Simulation summary

substitutional W on the Ni sublattice at the Σ9 (221)/[1-10] STGB in CsCl-type NiAl, Ni substitutional site, 2.8 Å off the boundary plane, 1 solute/0.74 nm² by r2SCAN (remark: not checked against measurements) -> ΔE_seg from a substitutional site in bulk NiAl (negative = attractive) 0.09 eV